Computed values

1. FeSi-type GaPt, (210) surface plane: DFT (r2SCAN) work function 4.85 eV
2. BiIrTe in P2_1/c, (100) surface plane: r2SCAN+rVV10 work function 4.75 eV
3. HfGeTe in P4/nmm, (001) surface: r2SCAN+rVV10 work function 4.71 eV
4. AlLiRe in P4/nmm, (001) surface plane: r2SCAN+rVV10 work function 3.16 eV
5. AlH2Rh2 in I4/mmm, (001) surface plane: DFT-PBE work function 5.75 eV
6. La3Sb in Pm-3m, (221) surface plane: DFT-PBE work function 2.67 eV
7. AlB2-type B2Zr, (11-20) surface plane: DFT-PBE work function 3.99 eV [expt.: B2Zr (P6/mmm): work function = 3.7 eV (probably effective work function, thermionic emission)]
8. ThCo in Cmcm, (010) surface, no spin: DFT-PBE work function 2.74 eV